1. CaSc3O4 [R-3m, no. 166], (0001) surface plane: r2SCAN meta-GGA γ_surf 0.92 J/m2